HSE06 hybrid DFT run on Mg2O4Si in Fd-3m, Ir substitutional on Si (IrSi), 1/4 substitution finished: calculated gap between the highest occupied and lowest unoccupied levels = 1.879 eV, net spin magnetic moment per cell = 1 μB, maximum local spin moment = 0.514 μB
DFT (PBEsol) run on CdGa2GeO6(001) surface in C2/c, slab thickness = 7.9 Å finished: γ_surf = 1.20 J m-2